Formula & System & Functional & Remark & Optical permittivity along a & Optical permittivity along b & Optical permittivity along c \\
\hline
perovskite-phase BaTiO₃ with Nd occupying 1 of the Ba sites and Al occupying 1 of the Ti sites in 8 formula units & single SQS, zero stress, space group R3m, pseudocubic axes a ≤ b ≤ c & DFT (LDA) & the same calculation in PBEsol on the r2SCAN+rVV10 structure missed its lab check & 6.16 & 6.16 & 6.16 \\